DFT results

crystal, symmetry, method, density [g/cm3], energy relative to competing phases [meV/atom], cohesive energy (E_coh) [eV per atom], total DOS at the Fermi energy [per eV per atom]
Pd2BiTe3, P-3m1, r2SCAN+rVV10, 8.87, 22, 3.49, 0.508
Ir3MnCa2, R-3m, r²SCAN, 11.05, -31, 5.29, 0.75